DFT results

Q: What does DFT-r2SCAN give for ThRuP (I41md, no. 109)?
A: The computed band gap Eg is 0.00 eV.